Computed values

formula & symmetry & method & result \\
\hline
Bi4Cu3V2O14 & P-1 & r2SCAN meta-GGA & magnetic moment per atom 0.00 μ_B/atom \\
CsMg$_{2}$Pb$_{2}$Rb$_{3}$ & Pm & r²SCAN shifted to the HSE06 gap & n(589 nm) at 52° from the a axis 2.46; index of refraction along b at a wavelength of 589 nm 3.12; n at 589 nm along the indicatrix axis 37° from the crystallographic c axis 2.12 \\
Ru$_{4}$Sn$_{3}$Zr & I4/mmm & r2SCAN meta-GGA & absolute value of eQV_zz/h at the ruthenium nucleus 10.1 MHz; highest Ru NQR frequency 2.92 MHz \\
BaF$_{5}$Fe & C2/c & r²SCAN+U & separation between the lowest conduction band and the next one of the same spin 0.00 eV; effective mass of a hole (m*$_{h}$) 18 m0; hole density-of-states effective mass 12 m0; hole effective density of states (Nv) at 300 K 1e+21 cm^-3; energy separation to the next valence band of the same spin 0.00 eV \\
FeO$_{11}$P$_{3}$Si & R$\bar{3}$c & r²SCAN+U & ⟨q$_{Bader}$⟩(Fe) 2.11 e; ⟨q$_{Bader}$⟩(Si) 3.37 e; ⟨q$_{Bader}$⟩(P) 3.90 e; ⟨q$_{Bader}$⟩(O) -1.56 e \\
Ag$_{3}$MgZn$_{2}$ & P4/mmm & r2SCAN meta-GGA & per-atom electron population of the occupied Ag(4d) states 9.9; normalized first moment of the occupied Ag 4d projected density of states about E$_{F}$ -5.39 eV; per-atom electron population of the occupied Zn(3d) states 10; normalized first moment of the occupied Zn 3d projected density of states about E$_{F}$ -7.82 eV \\
BaO$_{8}$Te$_{3}$ & C2/c & r2SCAN meta-GGA & E_above_hull 17 meV atom⁻¹; cohesive energy 4.14 eV/atom; ρ 5.64 g/cc; energy of formation including the spin-orbit interaction -1.492 eV/atom \\
KSn2Cl5 & I4/mcm & r²SCAN+rVV10 shifted to the HSE06 gap & long-wavelength refractive index 2.07; electronic dielectric constant 4.29; n(589 nm) 2.16; optical anisotropy Δn in the long-wavelength limit 0.069; birefringence at 589 nm 0.098; Abbe number 16 \\
BaPaPO2 & P4mm & r2SCAN meta-GGA & shortest Pa–O distance 2.21 Å; shortest Pa–P distance 2.71 Å; shortest Ba–O distance 2.95 Å \\
ordered Sr$_{0.5}$Ca$_{0.5}$O & R$\bar{3}$m & r2SCAN meta-GGA & ⟨V$_{Bader}$⟩(Sr) 16.4 Å3; ⟨V$_{Bader}$⟩(Ca) 12.1 Å3; ⟨V$_{Bader}$⟩(O) 16.6 Å3 \\
C$_{6}$H$_{6}$MnN$_{4}$S$_{2}$ & P2$_{1}$/c & r²SCAN+rVV10 & computed electronic band gap 2.90 eV \\
CMgMn$_{3}$ & P4mm & r2SCAN meta-GGA & ρ × λ (worst axis) 134 ×10⁻¹⁶ Ω m² \\
CrNb$_{2}$O$_{6}$ & C2/m & r²SCAN+U & bandgap pressure coefficient α$_{P}$ -32.8 meV/GPa; computed bandgap volume deformation potential α$_{V}$ 3.87 eV; d ln μ/d ln V of the magnetic moment μ 0.03; K 118 GPa \\
AlBa$_{2}$LaTe$_{5}$ & Cmc2$_{1}$ & r²SCAN+rVV10 & E_above_hull 14 meV atom⁻¹; cohesive energy 4.40 eV/atom; ρ 5.41 g/cc; energy of formation including the spin-orbit interaction -1.623 eV/atom \\
GaIn$_{5}$Pd$_{6}$ & Cmmm & r2SCAN meta-GGA & Re ε$_{r}$ at 633 nm wavelength -4.1; imaginary part of the dielectric constant at a wavelength of 633 nm 7.2 \\
MnO$_{3}$Zn & Pnma & r²SCAN+U & ⟨q$_{Bader}$⟩(Zn) 1.39 e; ⟨q$_{Bader}$⟩(Mn) 2.03 e; ⟨q$_{Bader}$⟩(O) -1.14 e \\